Benchmark for Cu6InO8Cl (Fm-3m)

Lattice constant a. Calculations give 9.088 Å with r²SCAN. In the lab it is 9.166 Å (powder).